Simulation summary

| formula | case | functional | remark | result |
|---|---|---|---|---|
| Ca-doped polar orthorhombic ZrO$_2$ (Pca2₁) with Ca on 6.25% of cation sites and charge-compensating vacancies on 3.12% of O sites | stress-free, one quasi-random Zr30Ca2O62 cell, lowest unconstrained path found for polarization reversal in 32 formula units | r2SCAN+rVV10 | the polar phase is strongly distorted | volume per cation site at the transition state 34.21 Å3; calculated bandgap energy (at the transition state) 4.06 eV |
| polar orthorhombic (Pca21) ZrO2 with Si on 6.25% of the cation sites, with the dopants filling adjacent cation planes in turn, normal to the polar phase's c axis | stress-free, Zr30Si2O64 cell | r2SCAN+rVV10 | - | V/N$_{cation}$ 33.82 Å3; average anion off-centering along the polar direction, relative to the fluorite sites 0.253 Å |
| Pca21-phase HfO$_2$ with tin on 6.25% of its cation sites and charge-uncompensated vacancies on 3.12% of its O sites | stress-free, one quasi-random Hf30Sn2O62 cell, uniform polarization reversal with the polar and spacer layers swapping roles | r2SCAN+rVV10 | another path to the same state is lower | volume per cation site at the transition state 35.05 Å3; calculated bandgap energy (at the transition state) 3.39 eV |
| ZrO$_2$:Ga,Sc (antipolar Pbca, Ga = 6.25% of cations, Sc = 6.25% of cations, compensating V_O = 3.12% of O sites) | stress-free, one quasi-random Zr28Ga2Sc2O62 cell | r2SCAN+rVV10 | - | V/N$_{cation}$ 33.32 Å3 |
| Sc-substituted Pbca ZrO$_2$ (antipolar orthorhombic), Sc/(all cations) = 12.5%, compensating O vacancy site fraction = 3.12% | stress-free, one quasi-random Zr28Sc4O62 cell | r2SCAN+rVV10 | - | V/N$_{cation}$ 33.62 Å3 |
| wz-AlN:Ca,Ti with 16.7% Ca and 16.7% Ti as percentages of all cation sites | stress-free, one quasi-random Al32Ca8Ti8N48 cell, lowest unconstrained path found for polarization reversal in 48 formula units | r2SCAN+rVV10 | - | volume per cation site at the transition state 23.46 Å3; axial ratio c/a at the transition state 1.552; calculated bandgap energy (at the transition state) 1.39 eV |
| antipolar orthorhombic Pbca Hf$_{0.5}$Zr$_{0.5}$O$_2$ with a germanium cation fraction of 25% | stress-free, one quasi-random Hf12Zr12Ge8O64 cell | r2SCAN+rVV10 | - | V/N$_{cation}$ 32.52 Å3 |
| orthorhombic Pca2_1 ZrO$_2$ with Y and Sc on 3.12% and 3.12% of the cation sites and compensating V_O on 1.56% of the O sites | stress-free, one quasi-random Zr30YScO63 cell, uniform polarization reversal through the tetragonal structure | r2SCAN+rVV10 | - | volume per cation site at the transition state 34.05 Å3; calculated bandgap energy (at the transition state) 4.12 eV |
| Pca2_1 ZrO$_2$:Al with 6.25% Al on the cation sublattice and 1.56% compensating plus 1.56% uncompensated V_O on the O sublattice | stress-free, one quasi-random Zr30Al2O62 cell, uniform polarization reversal with the polar and spacer layers swapping roles | r2SCAN+rVV10 | - | volume per cation site at the transition state 33.66 Å3; calculated bandgap energy (at the transition state) 1.31 eV |
| B-doped wurtzite Ga$_{0.75}$Sc$_{0.25}$N with B on 8.33% of cation sites | stress-free, one quasi-random Ga32Sc12B4N48 cell, lowest unconstrained path found for polarization reversal in 48 formula units | r2SCAN+rVV10 | - | volume per cation site at the transition state 23.35 Å3; axial ratio c/a at the transition state 1.551; calculated bandgap energy (at the transition state) 2.58 eV |
| polar o-Hf$_{0.5}$Zr$_{0.5}$O$_2$ co-doped on the cation sublattice with Y (12.5%) and Ta (12.5%) | stress-free, one quasi-random Hf12Zr12Y4Ta4O64 cell, lowest unconstrained path found for polarization reversal in 32 formula units | r2SCAN+rVV10 | - | volume per cation site at the transition state 34.17 Å3; calculated bandgap energy (at the transition state) 4.35 eV |
| antipolar Pbca-HfO$_2$ with 25% Zr on the cation sublattice and sequential dopant filling of adjacent (010) cation planes (indexed in the polar cell) | stress-free, Hf24Zr8O64 cell | r2SCAN+rVV10 | - | V/N$_{cation}$ 33.06 Å3 |
| Ba-doped polar orthorhombic ZrO$_2$ (Pca2₁) with Ba on 3.12% of cation sites and charge-compensating vacancies on 1.56% of O sites | (111) film at -2% biaxial strain, one quasi-random Zr31BaO63 cell | r2SCAN+rVV10 | - | V/N$_{cation}$ 33.38 Å3; average anion off-centering along the polar direction, relative to the fluorite sites 0.310 Å; mean biaxial stress (tension positive) -8.0 GPa |
| polar orthorhombic (Pca21) HfO2 with Mn on 9.38% of the cation sites and compensating vacancies on 4.69% of the O sites | stress-free, one quasi-random Hf29Mn3O61 cell | r2SCAN+rVV10 | the polar phase is strongly distorted | V/N$_{cation}$ 33.03 Å3; average anion off-centering along the polar direction, relative to the fluorite sites 0.177 Å; overall spin moment of the cell obtained from a parallel-spin initial guess 15 μ_B |
| P42/nmc-phase ZrO$_2$ with 6.25% Gd and 3.12% Ce cation substitution, compensated by vacancies on 1.56% of the O sites | stress-free, one quasi-random Zr29Gd2CeO63 cell | r2SCAN+rVV10 | - | V/N$_{cation}$ 34.04 Å3 |
| Al-doped orthorhombic Pbcn HfO$_2$ with 6.25% of cation sites doped and charge-compensating O vacancies on 1.56% of O sites | clamped to the polar phase's (001) plane at -1% biaxial strain, in its own lowest orientation, one quasi-random Hf30Al2O63 cell | r2SCAN+rVV10 | - | V/N$_{cation}$ 35.82 Å3; mean biaxial stress (tension positive) 1.8 GPa |
| polar orthorhombic (space group No. 29) ZrO$_2$ with Ge on 6.25% of cation sites, the dopants arranged to fill adjacent cation planes normal to c in turn | stress-free, Zr30Ge2O64 cell, uniform polarization reversal with oxygen crossing the cation planes, through Pbcm | r2SCAN+rVV10 | - | volume per cation site at the transition state 32.68 Å3; calculated bandgap energy (at the transition state) 3.84 eV |
| B-doped wurtzite AlN with B on 16.7% of cation sites | stress-free, one quasi-random Al40B8N48 cell | r2SCAN+rVV10 | - | V/N$_{cation}$ 19.10 Å3; lattice parameter ratio c/a 1.604; mean u parameter 0.3812 |
| rock salt AlN with Ca on 25% of the cation sites and V on 12.5% of the cation sites | stress-free, one quasi-random Al30Ca12V6N48 cell | r2SCAN+rVV10 | - | V/N$_{cation}$ 20.62 Å3 |
| Lu-doped wurtzite Al$_{0.83}$Sc$_{0.17}$N with Lu on 8.33% of cation sites | stress-free, one quasi-random Al36Sc8Lu4N48 cell | r2SCAN+rVV10 | - | V/N$_{cation}$ 22.76 Å3; lattice parameter ratio c/a 1.552; mean u parameter 0.3908 |
| monoclinic (P21/c) HfO2 with Gd on 12.5% of the cation sites and compensating vacancies on 3.12% of the O sites | clamped to the polar phase's (001) plane at 0% biaxial strain, in its own lowest orientation, one quasi-random Hf28Gd4O62 cell | r2SCAN+rVV10 | - | V/N$_{cation}$ 34.90 Å3; mean biaxial stress (tension positive) -1.1 GPa |
| wz-AlN:Sr,Sn with 12.5% Sr and 12.5% Sn as percentages of all cation sites | stress-free, one quasi-random Al36Sr6Sn6N48 cell | r2SCAN+rVV10 | - | V/N$_{cation}$ 23.95 Å3; lattice parameter ratio c/a 1.599; mean u parameter 0.3823 |
| rock salt GaN with Li on 8.33% of the cation sites and Nb on 8.33% of the cation sites | stress-free, one quasi-random Ga40Li4Nb4N48 cell | r2SCAN+rVV10 | - | V/N$_{cation}$ 19.07 Å3 |
| wz-AlN:Ca,Si with 8.33% Ca and 8.33% Si as percentages of all cation sites | (0001) film at -2% biaxial strain, one quasi-random Al40Ca4Si4N48 cell | r2SCAN+rVV10 | - | V/N$_{cation}$ 20.92 Å3; lattice parameter ratio c/a 1.657; mean u parameter 0.3758; mean biaxial stress (tension positive) -8.9 GPa |